## intermetallic FeNi4 in Immm, no. 71
PET-OMat-S (machine-learned potential) results
isotropic shear modulus μ (Hill approximation): 90.44 GPa
isotropic Young's modulus in the Voigt–Reuss–Hill (VRH) scheme: 232.6 GPa

## hafnium vanadium oxide HfVO4 in Pc, no. 7
DFT (PBE) results
isotropic shear modulus μ (Hill approximation): 84.50 GPa
isotropic Young's modulus in the Voigt–Reuss–Hill (VRH) scheme: 221.8 GPa
maximum spin magnetic moment on a single atom: 0.995 μ_B
Voigt-Reuss-Hill Poisson ratio ν_VRH: 0.312
polycrystalline longitudinal elastic wave velocity vl: 6.405 km/s
polycrystalline shear wave velocity: 3.345 km/s

## ordered Sc0.4In0.2Al0.4N in C2/m, no. 12
PET-OMAD-S (machine-learned potential) results
isotropic shear modulus μ (Hill approximation): 141.0 GPa
isotropic Young's modulus in the Voigt–Reuss–Hill (VRH) scheme: 343.7 GPa

## titanium cobalt palladium germanide Ti3CoPd2Ge3 in Amm2, no. 38
SevenNet-0 (machine-learned potential) results
isotropic shear modulus μ (Hill approximation): 33.53 GPa
isotropic Young's modulus in the Voigt–Reuss–Hill (VRH) scheme: 92.85 GPa
highest Γ-point phonon frequency of the simulation cell: 250.0 cm^-1
excess enthalpy over a mechanical mixture of P31m TiPdGe and P31m TiCoGe: -4.946 meV atom⁻¹
Voigt-Reuss-Hill Poisson ratio ν_VRH: 0.385
polycrystalline longitudinal elastic wave velocity vl: 4.817 km/s

## ordered Sn0.5Si2.5C in Cm, no. 8
PET-OMAD-S (machine-learned potential) results
isotropic shear modulus μ (Hill approximation): 60.73 GPa
isotropic Young's modulus in the Voigt–Reuss–Hill (VRH) scheme: 154.2 GPa
Voigt-Reuss-Hill Poisson ratio ν_VRH: 0.270
theoretical Vickers hardness (Hv, empirical model): 9.171 GPa
polycrystalline longitudinal elastic wave velocity vl: 7.277 km/s
polycrystalline shear wave velocity: 4.086 km/s

## NaBaSrO6Cl in F-43m, no. 216
PBE+D3(BJ) results
isotropic shear modulus μ (Hill approximation): 61.55 GPa
isotropic Young's modulus in the Voigt–Reuss–Hill (VRH) scheme: 153.4 GPa
highest Γ-point phonon frequency of the simulation cell: 634.6 cm^-1
excess enthalpy over a mechanical mixture of Fm-3m NaSr2O6Cl and Fm-3m NaBa2O6Cl: 12.04 meV atom⁻¹

## SnGe2N4 in Imma, no. 74
PET-OMat-S (machine-learned potential) results
isotropic shear modulus μ (Hill approximation): 135.3 GPa
isotropic Young's modulus in the Voigt–Reuss–Hill (VRH) scheme: 326.1 GPa

## PdNiGeSi in Pmn2_1, no. 31
MACE-MPA-0 (machine-learned potential) results
isotropic shear modulus μ (Hill approximation): 55.33 GPa
isotropic Young's modulus in the Voigt–Reuss–Hill (VRH) scheme: 146.4 GPa
Voigt-Reuss-Hill Poisson ratio ν_VRH: 0.323
polycrystalline longitudinal elastic wave velocity vl: 5.230 km/s
polycrystalline shear wave velocity: 2.675 km/s
Debye temperature from elastic constants: 367.8 K

## ordered Sn0.4Ge0.6Se0.4Te0.6 in Cm, no. 8
SevenNet-0 (machine-learned potential) results
isotropic shear modulus μ (Hill approximation): 12.03 GPa
isotropic Young's modulus in the Voigt–Reuss–Hill (VRH) scheme: 30.66 GPa
Voigt-Reuss-Hill Poisson ratio ν_VRH: 0.275
polycrystalline longitudinal elastic wave velocity vl: 2.609 km/s
polycrystalline shear wave velocity: 1.454 km/s
Debye temperature from elastic constants: 156.7 K

## Ga2CS in R3m
PET-MAD-S 1.6 (machine-learned potential) results
isotropic shear modulus μ (Hill approximation): 58.46 GPa
isotropic Young's modulus in the Voigt–Reuss–Hill (VRH) scheme: 145.2 GPa
stiffness matrix element C11: 223.0 GPa
stiffness matrix element C12: 60.80 GPa
stiffness matrix element C13: 35.10 GPa
stiffness matrix element C33: 154.0 GPa

## Ga4AlBi5 in Imm2
DFT (PBEsol) results
isotropic shear modulus μ (Hill approximation): 20.31 GPa
isotropic Young's modulus in the Voigt–Reuss–Hill (VRH) scheme: 52.48 GPa

## intermetallic ScHfCo2In in Cmmm, no. 65
MACE-MPA-0 (machine-learned potential) results
isotropic shear modulus μ (Hill approximation): 42.66 GPa
isotropic Young's modulus in the Voigt–Reuss–Hill (VRH) scheme: 112.9 GPa
highest Γ-point phonon frequency of the simulation cell: 205.6 cm^-1

## HfZr2CN2 in P3m1, no. 156
PET-OMat-S (machine-learned potential) results
isotropic shear modulus μ (Hill approximation): 145.6 GPa
isotropic Young's modulus in the Voigt–Reuss–Hill (VRH) scheme: 361.2 GPa
stiffness matrix element C11: 424.5 GPa
stiffness matrix element C12: 129.5 GPa
stiffness matrix element C13: 146.9 GPa
stiffness matrix element C33: 395.4 GPa

## MoGeSi in I4mm
PET-OMAD-S (machine-learned potential) results
isotropic shear modulus μ (Hill approximation): 141.8 GPa
isotropic Young's modulus in the Voigt–Reuss–Hill (VRH) scheme: 339.2 GPa
stiffness matrix element C11: 338.9 GPa
stiffness matrix element C12: 109.5 GPa
stiffness matrix element C13: 91.72 GPa
stiffness matrix element C33: 412.1 GPa

## ordered Zn0.5Cd0.5O in P4/mmm, no. 123
optB88-vdW results
isotropic shear modulus μ (Hill approximation): 60.09 GPa
isotropic Young's modulus in the Voigt–Reuss–Hill (VRH) scheme: 159.7 GPa
excess enthalpy over a mechanical mixture of Fm-3m CdO and Fm-3m ZnO: 108.2 meV atom⁻¹
Voigt-Reuss-Hill Poisson ratio ν_VRH: 0.329
polycrystalline longitudinal elastic wave velocity vl: 5.662 km/s
polycrystalline shear wave velocity: 2.858 km/s

## Ga5AlSb6 in C222
DFT (PBEsol) results
isotropic shear modulus μ (Hill approximation): 30.78 GPa
isotropic Young's modulus in the Voigt–Reuss–Hill (VRH) scheme: 77.27 GPa